First-principles data

| Crystal | Space group | Functional | Result |
|---|---|---|---|
| tetragonal CdHg₄Se₄Te | I4̄m2, no. 119 | DFT (PBEsol) | density ρ 7.58 g/cc; electronic density of states at the Fermi level N(EF) 0.01 per eV per atom |
| orthorhombic zinc germanium nitride | Pna2₁, no. 33 | r2SCAN meta-GGA | density ρ 6.07 g/cc; E_hull (compound itself excluded from the hull) -229 meV atom⁻¹; cohesive energy of the solid 4.07 eV atom⁻¹ |
| VTe | P4/nmm | r2SCAN+rVV10 | density ρ 5.83 g/cc; E_hull (compound itself excluded from the hull) 307 meV atom⁻¹; cohesive energy of the solid 4.05 eV atom⁻¹ |
| monoclinic Te₂Y₅ | C2/c, no. 15 | r2SCAN meta-GGA | density ρ 5.33 g/cc; E_hull (compound itself excluded from the hull) 93 meV atom⁻¹; cohesive energy of the solid 4.40 eV atom⁻¹ |
| cubic AlLiPtTi | F4̄3m, no. 216 | r2SCAN+rVV10 | density ρ 8.12 g/cc; E_hull (compound itself excluded from the hull) -143 meV atom⁻¹; cohesive energy of the solid 5.01 eV atom⁻¹ |
| ScInTe3 | R3m | r2SCAN meta-GGA | density ρ 5.21 g/cc; E_hull (compound itself excluded from the hull) 14 meV atom⁻¹; cohesive energy of the solid 3.58 eV atom⁻¹ |
| cubic CaO₄Y₂ | Fd3̄m, no. 227 | r2SCAN meta-GGA | density ρ 4.23 g/cc; E_hull (compound itself excluded from the hull) 56 meV atom⁻¹; cohesive energy of the solid 6.72 eV atom⁻¹ |
| tetragonal AlCaO₄Sm | I4mm, no. 107 | HSE06 hybrid DFT | density ρ 5.83 g/cc; E_hull (compound itself excluded from the hull) 6 meV atom⁻¹ |